| Crystal | Space group | Case | Theory | Remark | Result |
|---|---|---|---|---|---|
| La substituting for Hf paired with an O vacancy at the 180° domain wall on (010) in polar orthorhombic (Pca2₁) HfO2 | - | DW with no tetragonal-mode reversal or polar-layer shift, charge state +1, complex at (0, 0, 0) and (-0.25, -0.25, 0.25) of the nonpolar parent, 3-coordinate O site, 53 Å² of DW per complex | HSE06 on r2SCAN+rVV10 geometries | not checked against measurements; the defect's form is only metastable; uncorrected for its images' field, which can attract the wall | magnitude of the defect energy difference between the two domains 0.359 eV |
| PtAl | P2_13 | isolated 1.71 nm thick (100) slab, at 300 K, transport along the less conducting in-plane <100> axis, 14 atomic layers thick, two Al/Pt surfaces each cut 0.92 Å above the adjacent Al/Pt layer | RPBE on rescaled r2SCAN geometries | not checked against measurements | ballistic electrical conductance per unit width with a rigid -0.2 eV shift of the Fermi level 5.56 G₀/nm; ballistic electrical conductance per unit width with a rigid -0.1 eV shift of the Fermi level 4.40 G₀/nm; ballistic electrical conductance per unit width with a rigid +0.1 eV shift of the Fermi level 5.87 G₀/nm; ballistic electrical conductance per unit width with a rigid +0.2 eV shift of the Fermi level 6.84 G₀/nm |
| Cl occupying the oxygen site in a-InGaZnO4 | - | on the oxygen site formerly bound to gallium at 1.90 Å, zinc at 2.13 Å and indium at 2.18 and 2.25 Å, Fermi energy at the conduction band edge, with respect to ½Cl2 and ½O2 | HSE06 (relaxed in HSE06) | a learned potential made the glass; not checked against measurements; one site in one model; the ion has left its site, so it's more like an interstitial near a neutral vacancy; includes a lasting rearrangement of the glass | E_f (q = -1) 2.75 eV |
| gas-phase reaction TiCl3(acac) → TiCl2(acac) + Cl | - | acac: acetylacetonato | r2SCAN-D4//PBE0-D3(BJ) | - | bond dissociation enthalpy at 298 K 314.0 kJ/mol |
| rs-AlN with 12.5 cation% Ca and 12.5 cation% Zr | - | cell and ions relaxed to zero stress, single Al36Ca6Zr6N48 SQS cell | r2SCAN+rVV10 | - | effective coordination number of aluminum 5.5; average bond distance of Al to its bonded neighbors 2.055 Å; effective coordination number of zirconium 5.8; average bond distance of Zr to its bonded neighbors 2.178 Å; effective coordination number of calcium 5.8; average bond distance of Ca to its bonded neighbors 2.276 Å |
| CF2 adsorbed on an amorphous HfO2 surface carrying 6.7 F per nm² | - | coverage 0.84 per nm², reacted: split into CF (on Hf and O) and F (on Hf), 1 C-F bond opened | HSE06-D3//r2SCAN+rVV10 | not checked against measurements; one small patch, and a learned potential made the glass; the surface is metastable, as it has a lower form; other products may be lower | adsorption energy of the reacted state relative to the gas-phase molecule (negative if exothermic) -1.81 eV |
| wurtzite GaN | P63mc | vacancy of N next to interstitial H, net spin 1 μB at charge +1 and 0 μB at charge 0 | DD-r2SCAN | one charge is never the lowest (negative U); such barriers missed their lab check, and real ones can be far lower | Marcus barrier for electron capture in charge state +1 0.01 eV; hole capture barrier Eb (classical, CCD, initial charge state q = 0) 0.60 eV; Eb (Marcus), hole capture, q = 0 0.35 eV |
| a shorted capacitor of tetragonal (P4mm) BaTiO3 (001) between Ir(001) electrodes | - | 16 cation planes thick, ending in TiO2 below and BaO above, fcc Ir strained to fit the film, abrupt single-domain model, polarized toward the top interface | TASK on r2SCAN+rVV10 geometries | not checked against measurements | out-of-plane E-field in the film (negative if depolarizing) 1.9 MV/cm |
| bare (110) face of molybdenum | - | reaction C6H6N* + H2O → aniline + OH* at a full inhibitor layer of aniline (bound by aniline → C6H6N* + ½ H2; 2.6 per nm²), 1.54 nm² of surface per supercell | RPBE//r2SCAN+rVV10 | r2SCAN+rVV10 missed its lab check on layers' densities and losses | ΔE‡ (from the adsorbed state) 1.78 eV; ETS relative to the separated reactants 1.77 eV; energy of the adsorbed products relative to the separated reactants 1.39 eV; reaction energy including product desorption, relative to the separated reactants -0.03 eV; ΔE_rxn (separated reactants → separated products, surface annealed) -0.50 eV; ΔE_des (gaseous product) -1.43 eV |
| the gas-phase protolysis Ru(EtCp)(dmpd) + HCl → Ru(EtCp)Cl + Hdmpd | - | Hdmpd: 2,4-dimethyl-1,3-pentadiene, dmpd: 2,4-dimethylpentadienyl | ωB97X-D3(BJ) | - | TS entropy at 298 K and 1 bar relative to separated reactants (singlet pathway, step 1 of 2) -151.3 J/(mol K); ZPE(TS) − ΣZPE(separated reactants) for step 1 of 2 on the singlet path 1.6 kJ/mol |
| the reaction SiClI* → SiI* + Cl* on Ni/Si-terminated NiSi(111) | - | - | harmonic transition-state theory on rev-vdW-DF2 | this method missed its lab check on barriers; no saddle, as the path falls straight to the products; further bonds break past the saddle | log10 of the reverse rate coefficient in s⁻¹ per surface site at 300 °C, for unit coverages of the reacting species 4.1 |
| the reaction Al(CH3)2ClI* → Al(CH3)ClI* + CH3* on Al-terminated Al3Ti(110) | - | - | rev-vdW-DF2 | this method missed its lab check; further bonds break past the saddle | barrier height from the adsorbed reactant to the transition state 1.09 eV |
| gas-phase dissociative electron attachment e⁻ + Co(allyl)(CO)2 → Co(CO)2 + allyl⁻ | - | - | ωB97M-V//ωB97X-D3(BJ) | not checked against measurements | thermodynamic threshold energy at 0 K 1.89 eV |
| gaseous MoHCl3 | - | name: trichlorohydridomolybdenum | ωB97M-V//ωB97X-D3(BJ) | not checked against measurements | vertical IP 9.21 eV; adiabatic IE 9.02 eV; VEA 1.81 eV; adiabatic electron affinity 2.57 eV; vertical detachment energy of the anion 3.20 eV |
| loss of one Br atom from adsorbed SiBrI3 to the surface, forming SiI3* and Br*, on Si-terminated TaSi2(10-12) | - | - | rev-vdW-DF2 | further bonds break past the saddle | transition-state Br–Si bond length for the bond being broken 2.33 Å; abs(ν_imag) at the TS, rigid slab 15 1/cm; q_ads(TS), net Bader charge -0.35 e; ΔE_ZPE‡ for the forward reaction -0.01 eV |
| P21/c monoclinic phase of HfO2 with Si dopants occupying 6.25% of cation sites | - | εxx = εyy = +1% referred to the polar phase's (001) plane, this phase's own lowest-energy orientation, one SQS realization, Hf30Si2O64 | DFT (PBEsol) | not checked against measurements | ⟨ε^S⟩, static relative permittivity 18.1; out-of-plane static dielectric constant at constant strain, long and twofold axes lying in the film plane 20.6; ⟨ε∞⟩ 4.86; smallest principal value of εr^S (static) 15.7; middle eigenvalue of the static dielectric tensor at fixed strain 17.9; highest principal component of the static clamped-strain permittivity 20.7 |